{"compound": "intermetallic Rh₂PdCu₉", "space_group": "P4/mmm", "method": "DFT (r2SCAN)", "average partial charge on rhodium by Bader partitioning [e]": -0.38, "average partial charge on palladium by Bader partitioning [e]": -0.40, "average partial charge on copper by Bader partitioning [e]": 0.13}